Calculated properties

| Formula | Symmetry | Case | Functional | Remark | Result |
|---|---|---|---|---|---|
| Na<sub>2</sub>PdO<sub>2</sub> | Immm | Na<sub>i</sub> center | r2SCAN with HSE06 band edges | further charges may be stable | emission width at 300 K (hole capture at charge 0) 0.59 eV |
| La<sub>2</sub>Pd<sub>2</sub>O<sub>5</sub> | P4<sub>2</sub>/m | H<sub>i</sub> center, Δμ at the growth limit of lowest defect ΔH<sub>f</sub> | r2SCAN with HSE06 band edges | - | formation energy with Fermi level in mid gap 1.36 eV |
| diamond-cubic germanium | - | diffusion of interstitial gallium, q=+1 | RPA+ on HSE06's orbitals | The program warned of gap_may_close | migration barrier (in all three dimensions) 1.15 eV |
| CaIr<sub>3</sub>Si<sub>7</sub> (10-11) | R-3c | outermost layer half a layer of IrSi, subsurface Si | r²SCAN | - | tensile surface stress averaged over directions 0.7 N/m |